DFT results

RPBE+D4 predicts that Cu self-diffusion along the coincidence interface of Cu(111) with two sheets of graphene (matched at 12:13 surface cells, rotated by 16.1°, graphene strained by -1.5% and -1.5%) (remark: the same calculation in r2SCAN missed its lab check; an idealized interface; its dispersion energy is unsure) has a self-interstitial migration barrier along [-101] (Cu) of 0.04 eV and a self-interstitial migration barrier along [1-21] (Cu) of 0.04 eV.